- monoclinic Ag5MgCl12 [C2/m, no. 12]: r2SCAN+rVV10 mean Bader atomic volume of silver 16.5 Å³, mean Bader atomic volume of magnesium 5.5 Å³, mean Bader atomic volume of chlorine 27.4 Å³
- cubic HfZrCoIr [F-43m, no. 216]: r2SCAN with spin–orbit coupling Hf orbital magnetic moment (spin quantization axis along a) -0.005 μ_B, Co orbital magnetic moment (spin quantization axis along a) 0.059 μ_B, Ir orbital magnetic moment (spin quantization axis along a) 0.032 μ_B
- rhombohedral FeGa [R-3m, no. 166]: r²SCAN bulk resistivity times mean free path along the axis where the product is largest 22.1 ×10⁻¹⁶ Ω m², charge-current spin polarization Pj 73 %
- triclinic RbKFeBr4 [P-1, no. 2]: HSE calculated minimum direct band gap 3.61 eV
- Ba2NbO4 [Pnma]: r²SCAN mean net atomic charge of Ba from Bader analysis 1.54 e, mean net atomic charge of Nb from Bader analysis 2.17 e, mean net atomic charge of O from Bader analysis -1.31 e
- tetragonal Ba4SbSe2 [I41/amd, no. 141]: r2SCAN+rVV10 selenium 4p occupation number per atom 5.4, DOS-weighted average of E − EF over occupied Se 4p states -3.62 eV
- monoclinic CsS2AtO8 [C2/m, no. 12]: r2SCAN shifted to the HSE06 gap n∞ 1.70, high-frequency dielectric constant 2.90, 589 nm refractive index 1.74, zero-frequency electronic birefringence Δn(0) 0.249, optical birefringence at 589 nm 0.284, reciprocal dispersive power 26
- triclinic BaPt6B3 [P1, no. 1]: r²SCAN N(EF) including spin-orbit coupling 0.27 per eV per atom
- monoclinic Co2Ir [C2/m, no. 12]: r²SCAN (remark: metallic, and in good metals electrons carry most of the heat) K/G 2.14, longitudinal elastic wave velocity (vl) 5.20 km/s, transverse acoustic velocity 2.79 km/s, vm 3.11 km/s, Debye temperature θD 401 K, minimum phonon thermal conductivity 1.1 W/(m·K)
- hexagonal ScV6Sn6 [P6/mmm, no. 191]: r²SCAN atomic volume 18.1 Å^3/atom
- tetragonal La2Mg17Ru4 [I-42m, no. 121]: r²SCAN partial DOS of La 5d states at EF per eV and La atom 0.55, partial DOS of La 4f states at EF per eV and La atom 0.12, partial DOS of Ru 4d states at EF per eV and Ru atom 0.60
- tetragonal C6H4MoN6O8Zn2 [I-42m, no. 121]: HSE calculated minimum direct band gap 3.51 eV, calculated band gap with SOC 3.51 eV
- monoclinic CdInF3 [C2/m, no. 12]: r2SCAN+rVV10 atomic volume 16.3 Å^3/atom
- triclinic V4O3F9 [P1, no. 1]: r2SCAN+U shifted to the HSE06 gap refractive index at 589 nm in a direction 41° from the a axis 1.88, refractive index for 589 nm light polarised at an angle of 41° to the b-axis 2.04, n at 589 nm along the indicatrix axis 44° from the crystallographic c axis 2.33
- BaTi3Nb4O17 [Cmcm]: r²SCAN mean Bader atomic volume of barium 25.9 Å³, mean Bader atomic volume of titanium 7.0 Å³, mean Bader atomic volume of niobium 9.0 Å³, mean Bader atomic volume of oxygen 13.6 Å³
- Pu2Cl3F2 [C2/m]: r²SCAN me* (25° from [101]) 4.6 m₀, electron effective mass along b 22 m₀
- monoclinic Sc2MgAu6 [C2/m, no. 12]: r²SCAN real part of the dielectric function at 633 nm 1.2, imaginary part of the dielectric constant at a wavelength of 633 nm 16
- orthorhombic Ba2Sr6Ca3 [Immm, no. 71]: r²SCAN bulk resistivity times mean free path along the axis where the product is largest 73.6 ×10⁻¹⁶ Ω m², charge-current spin polarization Pj 18 %
- hexagonal Ce2USe3S3 [P-62m, no. 189]: r²SCAN total magnetic moment per atom 0.23 μB per atom
- monoclinic RbSrVSe4 [P21/m, no. 11]: r2SCAN+rVV10 E_above_hull 0.0 meV per atom, cohesive energy 4.07 eV/atom, density 4.24 g cm⁻³
- Ca3Ga2Ge4 [C2/m]: r²SCAN second-order elastic constant C46 4.5 GPa
- Hf5Mn4Rh [P4/mmm]: r²SCAN zz component of the Rh electric-field-gradient tensor in its principal axis system -5.69 ×10²¹ V/m², quadrupole asymmetry parameter for rhodium 0.00
- In2UCl4F2 [C2/m]: r2SCAN+rVV10 effective mass of electrons 29.00 m₀
- tetragonal LaNiPdGa2 [P4/nmm, no. 129]: r²SCAN palladium 4d occupation number per atom 9.2, DOS-weighted average of E − EF over occupied Pd 4d states -3.39 eV, gallium 4s occupation number per atom 1.2, DOS-weighted average of E − EF over occupied Ga 4s states -6.48 eV, gallium 4p occupation number per atom 2.2, DOS-weighted average of E − EF over occupied Ga 4p states -2.65 eV